PBEsol on HSE06 geometries run on C (carbon) (Fd-3m), complex of the C self-interstitial and Si at a substitutional site, charge +1, spin 1/2, about Cs symmetry, nucleus: C with 4 C at 1.51 to 1.55 Å, 2.3 Å from the atom with the most spin, mean of 2 alike finished: isotropic ¹³C hyperfine coupling constant = 27.4 MHz, dipolar ¹³C hyperfine coupling constant T (A∥ = a_iso + 2T) = 4.36 MHz, site spin magnetisation (Voronoi-cell integration) = 0.033 electrons